Simulation summary

USb2O6 (C2/m), sheet, 1 layer by HSE06+D3(BJ) => theoretical smallest direct gap 3.790 eV, hole mass (harmonic mean over directions) 1.804 m_e